Simulation summary

clean Si(001)-2x1, reaction SiH3CH3(g) → SiH2CH3* + H* (dissociative adsorption) at neighbouring atoms of two dimers in one row (bare Ge and bare Ge), in-plane supercell area 2.36 nm²; transition-state theory on HSE06-D3(BJ)//r²SCAN+rVV10 (remark: r2SCAN+rVV10 missed its lab check on barriers; a state with two lone dangling bonds may have a lower, spin-polarized form); log10 r (r in s⁻¹ per free site), from the gas phase at 1 Torr and 400 °C: 1.2; log10 r (r in s⁻¹ per free site), from the gas phase at 1 Torr and 600 °C: 1.4; log10 r (r in s⁻¹ per free site), from the gas phase at 1 Torr and 800 °C: 1.6; log10 r (r in s⁻¹ per free site), from the gas phase at 1 Torr and 1000 °C: 1.8; log10 of the rate constant in s⁻¹ from the adsorbed state at 400 °C: 7.3; log10 of the rate constant in s⁻¹ from the adsorbed state at 600 °C: 8.4
clean Si(001)-2x1, reaction Si3H8(g) → SiH(SiH3)2* + H* (dissociative adsorption) at the two atoms of one dimer (bare Si and bare Si), in-plane supercell area 2.36 nm²; transition-state theory on rev-vdW-DF2//r²SCAN+rVV10 (remark: r2SCAN+rVV10 missed its lab check on barriers); log10 r (r in s⁻¹ per free site), from the gas phase at 1 Torr and 400 °C: 3.4; log10 r (r in s⁻¹ per free site), from the gas phase at 1 Torr and 600 °C: 2.8; log10 r (r in s⁻¹ per free site), from the gas phase at 1 Torr and 800 °C: 2.5; log10 r (r in s⁻¹ per free site), from the gas phase at 1 Torr and 1000 °C: 2.3; log10 of the rate constant in s⁻¹ from the adsorbed state at 400 °C: 10.0; log10 of the rate constant in s⁻¹ from the adsorbed state at 600 °C: 10.5
a-SiO2 with 4.1 Si-CH3 groups/nm², etch step (*O)2Si(CH3)2 + HF(g) → (*O)2SiF(CH3) + CH4(g) (HF replacing CH3), cleavage of the 1.84 Å bond of the Si initially coordinated by O at 1.64 and 1.65 Å and C at 1.84 and 1.85 Å, cell area 1.45 nm²; transition-state theory on rev-vdW-DF2//r²SCAN+rVV10 (remark: r2SCAN+rVV10 missed its lab check on barriers; may include the release of crowding strain; one patch of a glass that a learned potential made; one site of one small amorphous model); log₁₀ of the barrier-crossing rate (s⁻¹ per free site) from the gas phase at 25 °C and 1 Torr: -20.1; log₁₀ of the barrier-crossing rate (s⁻¹ per free site) from the gas phase at 250 °C and 1 Torr: -10.4; log₁₀ of the barrier-crossing rate (s⁻¹ per free site) from the gas phase at 600 °C and 1 Torr: -5.2; log10 of the rate constant in s⁻¹ for reaction from the adsorbed state at 25 °C: -16.7; log10 of the rate constant in s⁻¹ for reaction from the adsorbed state at 250 °C: -4.6; log10 of the rate constant in s⁻¹ for reaction from the adsorbed state at 600 °C: 1.8